Q: What does HSE06 give for TaNi2Al (Fm-3m) (+1% biaxial strain in the (001) plane, other dimensions held)?
A: The calculated bandgap energy is 0.00 eV.
As measured, unstrained TaNi2Al (Heusler, Fm-3m) has a band gap of 0 eV (a metal, no gap).

Task: estimate the r2SCAN result for Mg₆AlGa (P4/mmm) (using the Mg₆AlSn cell parameters).
Answer: calculated bandgap energy 0.00 eV

Task: estimate the HISS result for HfPdGa₂ (P4/mmm).
Answer: near-Fermi-level density of states (DOS, window half-width ≈ 0.2 eV) 0.324 states/eV per atom and avg. Fermi velocity vF 8.394 10⁵ m/s

Q: What does mTASK give for HfSnS₄ (P3m1)?
A: The calculated smallest valence-to-conduction band gap at the same k-point is 2.857 eV.